Simulation summary

Ag2CuMg (I4/mmm, No. 139), biaxial ε∥ = -1.2%, (110) plane by PET-OMAD-S (machine-learned potential) -> energy difference ΔE with respect to the unstrained lattice 2.239 meV atom⁻¹, average in-plane stress (tensile positive) -1.902 GPa
Cu2LaMg2 (I4/mmm, No. 139) by GGA-PBEsol -> bulk elastic modulus 60 GPa